Task: estimate the LDA result for a Fe1 V2 W1(110) slab (Fm-3m) (10.4 Å thick film) (remark: doubtful: it includes the strain energy of another functional's geometry).
Answer: specific surface energy 3.5 J m-2

Task: estimate the MACE-MPA-0 (machine-learned potential) result for a substitutional Se impurity at the Si site (SeSi) in orthorhombic SiS2 (on 1 of 12 sublattice sites) (remark: doubtful: it includes the strain energy of another functional's geometry).
Answer: substitution energy E_sub 3.5 eV

Q: What does HSE06 give for a Ge1 Sc2 Te4(100) slab (I-4m2) (5.9 Å thick film)?
A: The calculated E_g (direct) is 1.853 eV.

Task: estimate the PBEsol result for an Al5 Ir4 Nb1(110) slab (P4/mmm) (4.2 Å thick film).
Answer: E_vac − E_F 4.8 eV

Task: estimate the mBEEF result for a neutral missing Si atom (VSi) (next to 1 Ge, 2 Si and 1 Sn) in ordered Si0.5Ge0.125Sn0.375 (Cmm2) (32-atom cell, μ_i = μ_i(pure element)) (remark: doubtful: it includes the strain energy of another functional's geometry).
Answer: formation enthalpy 1.7 eV

Q: What does HISS give for a Cd1 Zr1(110) slab (P4/nmm) (8.7 Å thick film) (remark: doubtful: it includes the strain energy of another functional's geometry)?
A: The specific surface energy is 1.5 J m-2.

Q: What does r2SCAN give for a Ca1 Co2 Sn2(100) slab (I4/mmm) (6.3 Å thick film)?
A: The specific surface energy is 1.0 J m-2.

Q: What does HSE12s give for a Pt1 Sc3 Si2 Zn3(10-10) slab (P-62m) (22.5 Å thick film)?
A: The calculated E_g is 0.0 eV.

Task: estimate the PET-OMAD-S (machine-learned potential) result for Nb1 Pd2 (Immm).
Answer: formation enthalpy -0.5 eV per atom

Q: What does r2SCAN give for S substituting for Br (next to 3 Na and 3 Sn) in a sheet of NaSnBr3 (1 in 12)?
A: The length of lattice vector a is 4.222 Å, the lattice parameter b is 7.403 Å, the separation of the outermost nuclei along the surface normal is 7.006 Å, the average distance from the dopant site to its 6 nearest neighbors is 2.964 Å and the relative change in area per atom is -1.686 %.

Task: estimate the r2SCAN result for a substitutional Mn impurity at the Mg site (MnMg) in Mg1 Sn2 (R32) (on 1 of 8 sublattice sites) (remark: doubtful).
Answer: DOS within ~0.4 eV of E_F 0.423 states/eV per atom

Q: What does HSE06 give for Al1 Ga2 O6 Sc1 (R3) (remark: doubtful)?
A: The directionally averaged hole effective mass (harmonic mean) is 2.012 m0.

Task: estimate the r2SCAN result for Mg substituting for Zn (site 2 of 4) in Hg2Zn4S3Se3 (P1) (1 in 8).
Answer: substitution energy E_sub -1.3 eV

Task: estimate the PBEsol result for a Cs2 Se4 Sr1 Zn2(010) slab (C2/m) (6.3 Å thick film).
Answer: specific surface energy 0.5 J m-2

Task: estimate the LDA result for C4 Ge2 Si5 Sn1 (Pm).
Answer: DOS within ~0.4 eV of E_F 0.160 states/eV per atom

Task: estimate the r2SCAN result for the (010) surface of SrMg5In2 (Immm) (8.7 Å film) (remark: doubtful).
Answer: DOS within ~0.2 eV of E_F 0.485 states/eV per atom

Q: What does HSE06 give for a Ni1 O4 Ta1(110) slab (I41md) (9.3 Å thick film)?
A: The IP is 8.8 eV.

Task: estimate the HSE06 result for a neutral La interstitial in Mg4La2NiAu (Amm2) (32-atom cell).
Answer: DOS within ~0.4 eV of E_F 0.512 states/eV per atom

Measurements on InGaO3 (β-Ga2O3 type, C2/m) find a band gap of 3.3 eV (approximate).
Task: estimate the PBEsol+U result for hexagonal InGaO3.
Answer: calculated widest gap in the density of states around E_F 1.508 eV and calculated occupied-unoccupied gap 1.508 eV

Q: What does r2SCAN give for a neutral missing Al atom (VAl) in Al1 Ga1 N3 Sc1 (P63mc) (36-atom supercell)?
A: The net spin magnetisation per cell is 3 μ_B and the largest on-site spin moment is 0.674 μ_B.

Q: What does HSE06 give for a substitutional Cd impurity at the Ge site (CdGe) in As2 Ge2 Te5 (P-3m1) (x_Cd = 12.5%)?
A: The calculated widest gap in the density of states around E_F is 0.694 eV and the calculated occupied-unoccupied gap is 0.694 eV.

Task: estimate the r2SCAN result for Ni2 Pd2 Pt1 Zr1 (Imm2).
Answer: incompressibility 206 GPa

Q: What does r2SCAN+SOC give for Au1 Pd1 Sn2 Sr1 (P4/nmm)?
A: The DOS within ~0.2 eV of E_F is 0.400 states/eV per atom.

Q: What does TM give for a substitutional Ni impurity at the Pt site (NiPt) (6-fold site) in Pt3 Se4 (I41/amd) (on 1 of 12 sublattice sites)?
A: The DOS within ~0.4 eV of E_F is 0.380 states/eV per atom.

Task: estimate the HSE06 result for a substitutional Y impurity at the Bi site (Y_Bi) in dreyerite (BiVO4) (on 1 of 6 sublattice sites) (remark: doubtful: it includes the strain energy of another functional's geometry).
Answer: substitution energy E_sub -7.1 eV

Task: estimate the LDA result for Ag1 Au1 Mg1 Y1 (I4/mmm).
Answer: atomic volume 19 Å^3/atom

Task: estimate the r2SCAN+D3(BJ) result for Al2 I2 La3 (P-1).
Answer: DOS within ~0.4 eV of E_F 0.575 states/eV per atom

Task: estimate the PBEsol result for a neutral missing Ru atom (VRu) in a sheet of Ru1 S1 (36-atom supercell) (remark: doubtful).
Answer: E_vac − E_F 4.7 eV

Q: What does r2SCAN give for BaRuIrAs2 (I-4m2)?
A: The DOS within ~0.4 eV of E_F is 0.405 states/eV per atom.

Q: What does LDA give for a Ti1 W4(110) slab (I4/m) (10.0 Å thick film)?
A: The calculated E_g is 0.0 eV.

Task: estimate the r2SCAN result for In3 Pt2 (C2/m).
Answer: DOS within ~0.4 eV of E_F 0.223 states/eV per atom

Task: estimate the HSE06 result for neutral Sb on the Sc site (SbSc) in Hf1 Sb1 Sc1 (P4/nmm) (24-atom cell, μ_i = μ_i(pure element)) (remark: doubtful: it includes the strain energy of another functional's geometry).
Answer: formation enthalpy 2.9 eV